Computed values

Within GFN1-xTB (tight binding), InAl4P3As2 (#160) is found to have a softest optical mode frequency at q = 0 (negative if unstable) of 25.20 cm^-1. Ga2CO (#166) was studied in HSE06, where its softest optical mode frequency at q = 0 (negative if unstable) equals 65.14 cm^-1. Within BEEF-vdW, YPt2Cu (I4/mmm) is found to have a softest optical mode frequency at q = 0 (negative if unstable) of 95.42 cm^-1. MoSi (#129) was studied in PET-OMAD-S (machine-learned potential), where its softest optical mode frequency at q = 0 (negative if unstable) equals 207.1 cm^-1. Sb2CrO2Te3 (#139) (on the lattice of Sb2CrO2Se3) was studied in SevenNet-0 (machine-learned potential), where its softest optical mode frequency at q = 0 (negative if unstable) equals 32.06 cm^-1. Within PET-OMat-S (machine-learned potential), AlPO4 (#4) is found to have a softest optical mode frequency at q = 0 (negative if unstable) of 40.83 cm^-1. GaBrI2 (#12) (at 1.5 GPa) was studied in HSE06+D3, where its softest optical mode frequency at q = 0 (negative if unstable) equals 26.82 cm^-1. B2PAs (#115) (at 4 GPa) was studied in GGA-PBEsol, where its softest optical mode frequency at q = 0 (negative if unstable) equals 244.4 cm^-1, its lattice thermal conductivity (κxx + κyy + κzz)/3 at room temperature equals 457.1 W/(m·K), its 300 K lattice thermal conductivity (LTC) transverse to the c axis equals 490.7 W/(m·K), its c-axis lattice thermal conductivity at room temperature equals 390.1 W/(m·K) and its isotopically pure lattice thermal conductivity κ_pure at room temperature, averaged over x, y and z equals 497.0 W/(m·K). CaAu2Si2 (#139) was studied in HSE06, where its softest optical mode frequency at q = 0 (negative if unstable) equals 46.48 cm^-1. Within GGA-PBEsol, AlPd2Cu (Fm-3m) is found to have a softest optical mode frequency at q = 0 (negative if unstable) of 149.8 cm^-1. Within r²SCAN, Ba3Al2MoO9 (#164) (at 2 GPa) is found to have a softest optical mode frequency at q = 0 (negative if unstable) of 101.8 cm^-1. rhombohedral Bi2Te3 (#166) was studied in rVV10, where its softest optical mode frequency at q = 0 (negative if unstable) equals 38.02 cm^-1. Within PET-OMat-S (machine-learned potential), Cs4SSe (#123) is found to have a softest optical mode frequency at q = 0 (negative if unstable) of 33.28 cm^-1. Within r²SCAN, SrCd2TeO6 (#148) is found to have a softest optical mode frequency at q = 0 (negative if unstable) of 80.99 cm^-1, an average electronic part of the relative permittivity of 3.911, a zero-frequency electronic refractive index (directional average) of 1.978 and a birefringence (ne − no) of -0.025. CdAl2 (#225) was studied in r²SCAN, where its softest optical mode frequency at q = 0 (negative if unstable) equals 195.7 cm^-1. Within GGA-PBEsol, Sr2GeSe4 (Ama2) is found to have a softest optical mode frequency at q = 0 (negative if unstable) of 34.67 cm^-1, an average electronic part of the relative permittivity of 6.492 and a zero-frequency electronic refractive index (directional average) of 2.548.